DFT results

the reaction SiHCl3* → SiCl3* + H* on Si-terminated TaSi2(10-12) precovered with 6.5 I per nm², 1.53 nm² cell / harmonic transition-state theory on RPBE//rev-vdW-DF2 (remark: the surface itself rearranges; an adsorbed state may be short-lived; the barrier may be too high, as the path starts above the reactants' lowest state; the layer rearranges into a higher form than its reference, and a lower one may exist; the search may have missed a lower arrangement of the layer; may be too fast, as any rise to the separated fragments isn't counted; the reactant is unbound in this method, so this means little) / 200 °C forward rate constant, log10(k/s⁻¹) -33.1 / 300 °C forward rate constant, log10(k/s⁻¹) -25.3 / 400 °C forward rate constant, log10(k/s⁻¹) -19.8
the reaction AlH(N(CH3)2)2* → AlH(N(CH3)2)* + N(CH3)2* on Al/Ru-terminated RuAl(110) / RPBE//rev-vdW-DF2 (remark: this method puts whole depositions too far uphill) / surface reaction energy ΔE, each adsorbate in its own cell -0.04 eV
a-GaZnO (Ga:Zn = 1:1), Ga atom (bonded to 4 O; 3.34 Å from the defect) at an O vacancy (charge +2; the missing O was bonded to 2 Ga and 1 Zn; nearest metals Ga at 2.0 Å, Ga at 2.1 Å, Zn at 2.5 Å, Ga at 3.3 Å and Ga at 3.4 Å) / LAK on r²SCAN geometries (remark: such values missed their lab check; a learned potential made the glass) / C_Q (e²qQ/h) of ⁷¹Ga 17.1 MHz
(NH2 + H)/Si(100)-(2×1) (one pair on each dimer, every NH2 on the same side of the row), etch step (*Si)2(*SiH)Si(NH2) + HCl(g) → (*Si)2(*SiH)SiCl + NH3(g) (HCl replacing NH2), 1.18 nm² cell / r²SCAN+rVV10 (remark: the saddle covers only a later part of the step) / zero-point energy correction to the TS energy with respect to the isolated reactants 0.15 eV
a shorted capacitor of wurtzite Al0.86Sc0.14N (0001) between Ni(111) electrodes, 8 cation planes thick, ordered alloy with zigzag chains of the rarer cation, fcc Ni strained to fit the film, abrupt single-domain model / PBEsol on r²SCAN+rVV10 geometries (remark: the same calculation in HSE06 missed its lab check) / φBn at the interface where P points from the electrode into the film 1.73 eV / electron Schottky barrier height with polarization pointing toward the interface 1.98 eV / depth of the valence-band maximum below the electrode Fermi level (P away from the interface) 1.68 eV / hole barrier height for polarization directed toward the interface 1.43 eV
a-InGaO (In:Ga = 1:2), Ga atom (bonded to 4 O; 3.34 Å from the defect) at an O vacancy holding one H (charge +1; as H on metal; the missing O was bonded to 2 Ga; nearest metals Ga at 1.8 Å, Ga at 2.0 Å, Ga at 2.7 Å, In at 3.3 Å and In at 3.6 Å) / r²SCAN (remark: not checked against measurements; a learned potential made the glass; without the cell's charged background, about 0.2 eV higher per unit of positive charge; with the core hole its sign may differ) / initial-state chemical shift of the Ga 1s binding energy from its mean in the defect-free film 0.24 eV / initial-state ΔBE(Ga 1s) vs. the same atom without the defect 0.10 eV
adsorbate-free AlN(10-10), ordered monolayer of the thiol C12H23F3S (R-SH → RS* + H*, R = 12,12,12-trifluorododecyl, H* on a surface anion), 2.59 molecules per nm², 2 per cell / optB88-vdW on rev-vdW-DF2 geometries (remark: this kind of calculation missed its lab check; such changes were mostly too negative) / Φ_coated − Φ_uncoated (step in E_vac at zero band bending) -0.04 eV
CH4 on Si-terminated CoSi2(111) with a preadsorbed CH3 density of 5.4 × 10¹⁴ cm⁻², 1.12 nm² cell / rev-vdW-DF2 (remark: this method missed its lab check on clean surfaces; the surface itself rearranges) / adsorption energy E_ads (negative = bound) -0.16 eV / ΔΔE_ads vs. clean surface (positive = weaker binding) -0.04 eV
CH3I(ads) → CH3(ads) + I(ads) on C54-TiSi2(131) (Si/Ti termination, a < b < c) / harmonic transition-state theory on optB88-vdW//rev-vdW-DF2 (remark: the same calculation in rev-vdW-DF2 missed its lab check on barriers) / 200 °C forward rate constant, log10(k/s⁻¹) 8.6 / 300 °C forward rate constant, log10(k/s⁻¹) 9.2 / 400 °C forward rate constant, log10(k/s⁻¹) 9.6 / base-10 logarithm of the per-site reverse rate constant in s⁻¹ at 300 °C and unit coverages -3.7 / log10 of the reactive uptake coefficient per gas-surface collision at T = 300 °C 0.0
ordered Hf0.5Zr0.5O2 [#7], vacancy–Ga complex (v_O–Ga_Hf), polar orthorhombic phase, Hf and Zr in alternate (001) planes, charge -2, spin 1/2, on the O site with 2 Hf and 1 Zr at a mean 2.11 Å, about C1 symmetry, nucleus: Ga with 2 O at 1.97 to 2.04 Å, part of the defect, 3.05 Å from the atom with the most spin / r²SCAN on HSE06 geometries (remark: the isotropic part lacks core polarization; in a test radical the isotropic part was over 25% off the all-electron value) / ⁶⁹Ga isotropic hyperfine coupling 744 MHz / ⁶⁹Ga anisotropic hyperfine parameter b (A∥ = a + 2b) 58.8 MHz
IrCl(CO)3 adsorbed on Ir(111) already carrying 6.8 Cl adatoms per square nanometre, 1.03 nm² cell / optB88-vdW//rev-vdW-DF2 (remark: the same calculation in rev-vdW-DF2 missed its lab check on clean surfaces; it may split as it lands) / ΔΔE_ads vs. clean surface (positive = weaker binding) 1.52 eV
amorphous In-Ga-Zn oxide (In:Ga:Zn = 4:2:3), O atom (bonded to 1 In, 1 Ga and 1 Zn; 3.85 Å from the defect) at an O vacancy holding one H (charge -1; as H on metal; the missing O was bonded to 1 In, 1 Ga and 2 Zn; nearest metals Ga at 1.7 Å, Zn at 1.9 Å, Zn at 1.9 Å, In at 2.6 Å and Ga at 3.2 Å) / HSE06 on r²SCAN geometries (remark: such values missed their lab check; a learned potential made the glass; metals trap two of the electrons, and in HSE06 such forms are almost never as stable as charge +1) / ¹⁷O quadrupolar coupling constant C_Q 4.36 MHz